DFT results

MgCm2IrO6 in P21/c by r²SCAN => electrons per atom (filled shells, Cm 6d) 1.2, band centre from the Fermi level (filled shells, Cm 6d) -4.56 eV, electrons per atom (filled shells, Cm 5f) 7.1, band centre from the Fermi level (filled shells, Cm 5f) -2.02 eV, electrons per atom (filled shells, Ir 5d) 6.7, band centre from the Fermi level (filled shells, Ir 5d) -3.57 eV
Al16Os7Sc6 in Fm-3m by r²SCAN => states at the Fermi level 0.44 per eV per atom
ZnRh4Y5 in P4/mmm by r²SCAN => elastic constant (C11) 151 GPa, elastic constant (C12) 93.3 GPa, elastic constant (C13) 67.5 GPa, elastic constant (C33) 157 GPa, elastic constant (C44) 37.8 GPa, elastic constant (C66) 40.4 GPa
C12H8Cl5NO in P-1 by r2SCAN+rVV10 => electron mass (at 10° from a) 5.4 m_e, electron mass (at 10° from [01−1]) 9.4 m_e, electron mass (at 23° from [111]) 14 m_e